Crystal & System & Theory & Remark & ¹⁷O quadrupole coupling constant [MHz] & Local spin population from Voronoi analysis [electrons] \\
\hline
ferroelectric orthorhombic HfO$_{2}$ & N replacing O neighboring Ta replacing Hf, charge +1, spin 1/2, on the O site with 3 Hf at a mean 2.10 Å, about C1 symmetry, nucleus: O with 3 Hf at 2.03 to 2.15 Å, 2.84 Å from the atom with the most spin & r2SCAN on HSE06 geometries & the electron may be partly the host's own & 1.88 & 0.019 \\